Simulation summary

a freestanding (011)-oriented monoclinic ZrO₂ (P21/c) thin film with a thickness of 8 cation layers (in-plane lattice: relaxed, reference area: as cut, surfaces: bare) was studied in r2SCAN+rVV10 (remark: not checked against measurements), where its lower principal in-plane strain from the bulk's lattice (positive if tensile) equals -1.65 %, its higher principal in-plane strain from the bulk's lattice (positive if tensile) equals 1.02 % and its energy gained by relaxing the in-plane lattice equals 7.1 meV per cation.

a free-standing (001) slab of polar orthorhombic (Pca21) Hf₀.₅Zr₀.₅O₂ with 8 cation layers (polar c axis, alternating Hf and Zr planes, relaxed in-plane lattice parameters, as-cut areas used, clean surfaces labeled by the as-cut polarization) was studied in r2SCAN+rVV10 (remark: not checked against measurements; the film left that phase as it relaxed, and what it became depends on the search), where its lower principal in-plane strain from the bulk's lattice (positive if tensile) equals -6.98 %, its higher principal in-plane strain from the bulk's lattice (positive if tensile) equals 6.54 % and its energy gained by relaxing the in-plane lattice equals 134.7 meV per cation.

a free-standing (110) film of 6 cation layers cut from tetragonal (P42/nmc) HfO2 (indexed on a 3.6 × 3.6 × 5.2 Å cell, in-plane lattice relaxed, with areas as cut, bare, held to its symmetry) was studied in r2SCAN+rVV10 (remark: not checked against measurements; keeps its phase only while its symmetry is held), where its lower principal in-plane strain from the bulk's lattice (positive if tensile) equals -2.27 %, its higher principal in-plane strain from the bulk's lattice (positive if tensile) equals -0.83 % and its energy gained by relaxing the in-plane lattice equals 26.2 meV per cation.